| formula | space group | system | functional | density of states within about 0.2 eV of the Fermi energy [states/eV per atom] |
|---|---|---|---|---|
| MoSi₄C₅ | R3m | -1% biaxial strain in the (0001) plane | GFN1-xTB (tight binding) | 0.161 |